r2SCAN predicts that Pd6PtGa2 in Fmmm has a resistivity × MFP, worst axis of 11.7 ×10⁻¹⁶ Ω m².

r2SCAN predicts that LaYSc6 in P-6m2 has a resistivity × MFP, worst axis of 37.1 ×10⁻¹⁶ Ω m² and a current spin polarization of -51 %.

r2SCAN predicts that YMg₃Cu₂ in P6₃/mmc has a resistivity × MFP, worst axis of 13.6 ×10⁻¹⁶ Ω m².

r2SCAN gives W₂MnFe₅B₂ in P4/mbm a resistivity × MFP, worst axis of 19.3 ×10⁻¹⁶ Ω m² and a current spin polarization of -10 %.

r2SCAN predicts that Y2Fe2B2C in C2/m has a resistivity × MFP, worst axis of 94.0 ×10⁻¹⁶ Ω m².

r2SCAN gives BaMg₄Ag in Pmma a resistivity × MFP, worst axis of 33.5 ×10⁻¹⁶ Ω m².

r2SCAN predicts that CuAu₂GeSe₄ in I4̄ has a resistivity × MFP, worst axis of 31.1 ×10⁻¹⁶ Ω m².

r2SCAN gives LaNi2Ga2 in I4/mmm a resistivity × MFP, worst axis of 9.81 ×10⁻¹⁶ Ω m².